Simulation summary

| Compound | Space group | Method | Remark | Enthalpy of mixing ΔH_mix from the P3m1 end members CsGaBiH and CsAlBiH [meV/atom] |
|---|---|---|---|---|
| Cs3Al2GaBi3H3 | R3, No. 146 | HISS+SOC | doubtful: the reference from which the result counts may be unsound | 2.540 |